First-principles data

| compound | case | theory | remark | result |
|---|---|---|---|---|
| a-InGaZnO4 model prepared by cooling at 3 K/ps | In atom (bonded to 6 O; 3.87 Å from the defect) at an O vacancy with one H 2.3 Å away (charge -1; as H on metal; the missing O was bonded to 2 In and 1 Ga; the metals nearest to the vacant site are Ga at 1.4 Å, In at 1.8 Å, In at 2.2 Å, Ga at 3.3 Å and Zn at 3.5 Å) | DFT (r2SCAN) | not checked against measurements; a learned potential made the glass; metals trap two of the electrons, and in HSE06 such forms are almost never as stable as charge +1; without the cell's charged background, about 0.2 eV higher per unit of positive charge; with the core hole its sign may differ | initial-state In 1s binding-energy shift (relative to its element's mean in the defect-free film) 0.17 eV; initial-state In 1s binding-energy shift (relative to the same atom without the defect) -0.08 eV |
| an extra Pt atom in amorphous Ru46W28N26 | relaxed from the largest voids, mean over sites | PBEsol on r2SCAN geometries | the same calculation in r2SCAN missed its lab check; a learned potential made the glass; an estimate, as the glass settled further at some sites; single hops understate the barrier to diffusion | solution energy at the easiest hop's saddle (against bulk Pt) 1.58 eV |
| 4H-silicon carbide | P_Si–N_i, 4H polytype, charge +1, C1 symmetry, local vibrational mode: the 3rd highest of 4 | RPBE at r2SCAN's lattice | may lie within the host's longitudinal optical band | harmonic wavenumber 989 cm-1 |
| amorphous In-Ga-Zn oxide (In:Ga:Zn = 2:1:2) | O atom (bonded to 1 In, 1 Ga and 1 Zn; 3.00 Å from the defect) at an O vacancy holding two H (charge +2; as one H on metal and a hydroxyl; the missing O was bonded to 1 In, 1 Ga and 1 Zn; nearest metals Ga at 1.7 Å, In at 2.3 Å, Zn at 2.4 Å, In at 3.3 Å and Zn at 3.4 Å) | LAK on r2SCAN geometries | such values missed their lab check; a learned potential made the glass | quadrupole coupling C_Q of ¹⁷O 3.63 MHz |
| CHNH2* → NH2* + CH* on aluminum-terminated D0₂₃-phase ZrAl3(110) | - | RPBE//rev-vdW-DF2 | not checked against measurements | reaction energy (each species adsorbed separately) -1.66 eV |
| amorphous In-Ga oxide (In:Ga = 2:1) | In atom (bonded to 5 O; 3.94 Å from the defect) at an O vacancy holding one H (charge +1; as H on metal; the missing O was bonded to 2 In and 1 Ga; nearest metals In at 1.9 Å, Ga at 2.0 Å, In at 2.5 Å, In at 3.4 Å and In at 3.4 Å) | DFT (r2SCAN) | not checked against measurements; a learned potential made the glass; without the cell's charged background, about 0.2 eV higher per unit of positive charge; with the core hole its sign may differ | initial-state In 1s binding-energy shift (relative to its element's mean in the defect-free film) -0.23 eV; initial-state In 1s binding-energy shift (relative to the same atom without the defect) 0.09 eV |
| 2H-tungsten disulfide | Ta_W–H_i, 2H polytype, at the measured lattice, charge 0, C2v symmetry, local vibrational mode: the 2nd highest of 4 | DFT (r2SCAN) | - | share of the mode's kinetic energy (on the defect's H) 1; angle of the motion from the c axis (for the defect's H) 90 degrees |
| Nb(110) + 0.8 F nm⁻² (terrace) | etch step *NbF4 + *F → NbF5(g) (the Nb is an adatom, and takes F from the terrace), surface area of 1.23 nm² per cell | r2SCAN+rVV10 | not checked against measurements; a higher saddle may lie on the way; the product is barely a minimum | reverse barrier (from the adsorbed products) 0.01 eV |
| bare Al(111) | band of the C-C stretch of CH bonded to two C (the 2nd highest in wavenumber of 4 such; 2 modes per cell) at the reacting site after the step RuCp2 → Ru(C5H5)* + C5H5*, 1.1 nm² cell | DFT-PBEsol | the product may have lower forms | mean length of the stretching bonds 1.420 Å |
| SiH2I2* scission to SiH2I* + I* on Si-terminated IrSi (011) (axis convention b < a < c) precovered by 8.9 Cl nm⁻² | in-plane cell area 1.57 nm² | harmonic transition-state theory on rev-vdW-DF2 | this method missed its lab check on clean surfaces' barriers; any barrier to entering the layer is left out; DFT didn't follow the whole path | log10 of the reaction probability per collision from the gas (300 °C, if the layer doesn't block it) -7.3 |
| O adsorbed on clean cubic TaN(100), coverage 20.8 nm⁻² | reaction 1/2 O2(g) → O(surface), surface area of 0.77 nm² per cell | r2SCAN+rVV10 | not checked against measurements; a rebuilt layer, which a real surface needn't reach; r2SCAN+rVV10's magnetism here may be an artefact; the slab may be too thin; the starting surface has a lower form | mean reaction energy (from zero up to this coverage) -4.39 eV; mean reaction energy (from 15.6 per nm² up to this coverage) -4.45 eV |
| amorphous In-Ga-Zn oxide (In:Ga:Zn = 5:1:6) | O vacancy with one H 2.4 Å away (charge 0; as H on metal; the missing O was bonded to 2 In and 2 Zn; the metals nearest to the vacant site are In at 1.8 Å, In at 2.0 Å, In at 2.5 Å, Zn at 2.5 Å and Zn at 2.8 Å) | LAK on r2SCAN geometries | not checked against measurements; a learned potential made the glass; it may ionize in a larger cell; this form is never the stable one in HSE06 | standard deviation of the whole ESR pattern from In, Ga and H hyperfine splittings 280.6 mT; standard deviation of the whole ESR pattern from In, Ga and H hyperfine splittings (without the nucleus that adds most) 76.2 mT; participation ratio of the spin (as a share of a cell of about 160 atoms) 0.067 |